Simulation summary

r2SCAN predicts that SnAu6Pd (Amm2) has a Sn 5p electron count per atom (filled states) of 2.8 and an occupied Sn 5p band center relative to the Fermi level of -4.33 eV.
r2SCAN predicts that NiRhPd6 (P4/mmm) has an average partial charge on nickel by Bader partitioning of 0.36 e, an average partial charge on rhodium by Bader partitioning of 0.13 e and an average partial charge on palladium by Bader partitioning of -0.08 e.
r2SCAN gives Zn6Au2Ir (C2/m) a density of states at the Fermi level with spin-orbit coupling of 0.25 per eV per atom.
r2SCAN gives Mn3V2Zr (P4/mmm) a net magnetization of 0.58 Bohr magnetons per atom.
r2SCAN predicts that WZrSrO6 (P-31c) has an effective hole mass parallel to the ab plane of 3.5 m_0 and a c-axis hole effective mass of 3.2 m_0.
r2SCAN gives SnFeV6 (Pm-3) a V 3d electron count per atom (filled states) of 4.0, an occupied V 3d band center relative to the Fermi level of -1.58 eV, a Fe 3d electron count per atom (filled states) of 6.7, an occupied Fe 3d band center relative to the Fermi level of -2.51 eV, a Sn 5s electron count per atom (filled states) of 1.3 and an occupied Sn 5s band center relative to the Fermi level of -8.85 eV.
r2SCAN predicts that Ba5MgZn4 (P4/mmm) has an average partial charge on barium by Bader partitioning of 1.01 e, an average partial charge on magnesium by Bader partitioning of -0.75 e and an average partial charge on zinc by Bader partitioning of -1.08 e.
r2SCAN predicts that Zn4CuPtLa2 (Amm2) has a CIELAB lightness L* of 81, a CIELAB a* of -2, a CIELAB yellow-blue coordinate b* of 3 and a C*_ab of 3.
r2SCAN gives Au6La5Ca (Immm) a width of the hyperbolic region of 0.00 eV and a mean interband ε″ (800–2500 nm) of 27.
r2SCAN predicts that CaPuIrO6 (P-31c) has an electron effective mass of 2.60 m_0.
r2SCAN gives Au2AgRhLa4 (R-3m) an enthalpy of formation of -0.67 eV per atom.
r2SCAN gives Hf4C2TeS (P-6m2) a mean Hf Bader volume of 12.8 Å3, a mean C Bader volume of 14.8 Å3, a mean Te Bader volume of 27.3 Å3 and a mean S Bader volume of 21.3 Å3.
r2SCAN predicts that SnNb4C2P (P-6m2) has a mean Nb Bader volume of 13.0 Å3, a mean Sn Bader volume of 24.7 Å3, a mean C Bader volume of 11.7 Å3 and a mean P Bader volume of 18.3 Å3.
HSE06 predicts that HfEuSb2 (R-3m) has a calculated band gap of 0.00 eV.
HSE06 predicts that GaNiCoHf (F-43m) has a calculated band gap of 0.00 eV.
r2SCAN predicts that Al11CoY (C2/m) has a density of states at the Fermi energy of 0.42 per eV per atom.